Calculated properties

rSCAN predicts that 2H-tungsten telluride has a calculated largest eigenvalue gap in the neighborhood of the Fermi level of 0.972 eV and a calculated E_gap (HOMO-LUMO) of 0.972 eV. In the lab, WTe2 (1T', 6-layer polytype) shows a band gap of 0.06 eV (quantum spin Hall monolayer on bilayer graphene/6H-SiC, scanning tunneling spectroscopy).